DFT-PBEsol run on LuYO3 in P2/m finished: mean electronic relative permittivity = 4.564, long-wavelength refractive index (mean over directions) = 2.136
DFT-PBEsol run on CaCl4 in #2 finished: mean electronic relative permittivity = 3.890, long-wavelength refractive index (mean over directions) = 1.972
DFT-PBEsol run on Cs2LiRhBr6 in #164 finished: mean electronic relative permittivity = 3.858, long-wavelength refractive index (mean over directions) = 1.964
r²SCAN+D3(BJ) run on MgHfO3 in R-3 finished: mean electronic relative permittivity = 3.709, long-wavelength refractive index (mean over directions) = 1.926, birefringence (extraordinary less ordinary index) = -0.136
DFT-PBEsol run on La4C4SO3 in #8 finished: mean electronic relative permittivity = 5.189, long-wavelength refractive index (mean over directions) = 2.278
DFT-PBEsol run on ZnWO4 in #88 finished: mean electronic relative permittivity = 5.359, long-wavelength refractive index (mean over directions) = 2.315, birefringence (extraordinary less ordinary index) = -0.145; vs measured: ZnWO4 (P2/c): refractive index = 2.19 (single crystal, at 633 nm)
DFT-PBEsol run on Fr2TlInI3Br in #6 finished: mean electronic relative permittivity = 4.165, long-wavelength refractive index (mean over directions) = 2.041
r²SCAN+D3(BJ) run on ordered Hf0.5Zr0.5O2 in #7 finished: mean electronic relative permittivity = 4.698, long-wavelength refractive index (mean over directions) = 2.167
r²SCAN+D3(BJ)-ATM run on Ba2ScNaO4 in #123 (remark: doubtful) finished: mean electronic relative permittivity = 4.200, long-wavelength refractive index (mean over directions) = 2.049
DFT-PBEsol run on NaLi2I3Br6 in #12 (remark: doubtful) finished: mean electronic relative permittivity = 4.857, long-wavelength refractive index (mean over directions) = 2.204
DFT-r2SCAN run on NaCaCdInBr6 in #146 finished: mean electronic relative permittivity = 3.583, long-wavelength refractive index (mean over directions) = 1.893
AM05 run on ordered BeSe0.75S0.25 in #38 finished: mean electronic relative permittivity = 5.643, long-wavelength refractive index (mean over directions) = 2.376
DFT-r2SCAN run on Cs2TlInTe2 in #6 finished: mean electronic relative permittivity = 6.274, long-wavelength refractive index (mean over directions) = 2.505
r²SCAN+D3(BJ)-ATM run on K2NaAgO2 in #115 (remark: doubtful) finished: mean electronic relative permittivity = 3.897, long-wavelength refractive index (mean over directions) = 1.974
BLYP run on SiGe3N4O2 in #1 finished: mean electronic relative permittivity = 3.725, long-wavelength refractive index (mean over directions) = 1.930
DFT-r2SCAN run on AgAu2TlTiS4 in #111 finished: mean electronic relative permittivity = 7.008, long-wavelength refractive index (mean over directions) = 2.647
DFT-PBEsol run on ZnTe in #156 (remark: doubtful) finished: mean electronic relative permittivity = 8.915, long-wavelength refractive index (mean over directions) = 2.986; vs measured: ZnTe (F-43m): electronic permittivity = 7.28 (300 K); ZnTe (cubic, F-43m): refractive index = 2.99 (at 633 nm)
DFT-r2SCAN run on FrICl2 in #166 finished: mean electronic relative permittivity = 3.246, long-wavelength refractive index (mean over directions) = 1.802, birefringence (extraordinary less ordinary index) = 0.448
DFT-PBEsol run on Na2InAlSe4 in I-4 finished: mean electronic relative permittivity = 5.204, long-wavelength refractive index (mean over directions) = 2.281, birefringence (extraordinary less ordinary index) = 0.017
HLE16 run on PbTa2O6 in P4/mmm finished: mean electronic relative permittivity = 5.872, long-wavelength refractive index (mean over directions) = 2.423, birefringence (extraordinary less ordinary index) = -0.034
EV93 run on YAlPAs in #156 finished: mean electronic relative permittivity = 8.117, long-wavelength refractive index (mean over directions) = 2.849
DFT (LDA) run on LiIrS2 in #164 (remark: doubtful) finished: mean electronic relative permittivity = 12.74, long-wavelength refractive index (mean over directions) = 3.569
DFT-r2SCAN run on ZnGa2SnN4 in #121 (remark: doubtful) finished: mean electronic relative permittivity = 6.416, long-wavelength refractive index (mean over directions) = 2.533
DFT-PBEsol run on BeCdZnTe2Se in C2 (remark: doubtful) finished: mean electronic relative permittivity = 8.203, long-wavelength refractive index (mean over directions) = 2.864
r²SCAN+D3(BJ)-ATM run on CdSiS3 in #148 finished: mean electronic relative permittivity = 7.673, long-wavelength refractive index (mean over directions) = 2.770
DFT-r2SCAN run on Tl3PO4 in P63 finished: mean electronic relative permittivity = 4.261, long-wavelength refractive index (mean over directions) = 2.064, birefringence (extraordinary less ordinary index) = 0.056
r²SCAN+D4 run on ordered Mg0.125Zn0.875O in #156 finished: mean electronic relative permittivity = 4.052, long-wavelength refractive index (mean over directions) = 2.013
EV93 run on NbCoSi in #216 (remark: doubtful) finished: mean electronic relative permittivity = 22.22, long-wavelength refractive index (mean over directions) = 4.714
DFT-PBEsol run on MgZn6O7 in #160 (remark: doubtful) finished: mean electronic relative permittivity = 4.974, mean lattice thermal conductivity at 300 K = 30.30 W/(m K), lattice thermal conductivity across the c axis at 300 K = 32.62 W/(m K), lattice thermal conductivity along the c axis at 300 K = 25.66 W/(m K), mean lattice thermal conductivity at 300 K with a single isotope of each element = 32.87 W/(m K), long-wavelength refractive index (mean over directions) = 2.230
DFT-PBEsol run on CsNaMg2Sb2 in P4mm (remark: doubtful) finished: mean electronic relative permittivity = 8.533, mean lattice thermal conductivity at 300 K = 1.353 W/(m K), lattice thermal conductivity across the c axis at 300 K = 1.825 W/(m K), lattice thermal conductivity along the c axis at 300 K = 0.409 W/(m K), mean lattice thermal conductivity at 300 K with a single isotope of each element = 1.369 W/(m K), long-wavelength refractive index (mean over directions) = 2.921
DFT-PBEsol run on K2HgBr4 in #12 finished: mean electronic relative permittivity = 3.746, long-wavelength refractive index (mean over directions) = 1.935
DFT-r2SCAN run on Ag2ZnSiSe3S in #1 finished: mean electronic relative permittivity = 6.745, long-wavelength refractive index (mean over directions) = 2.597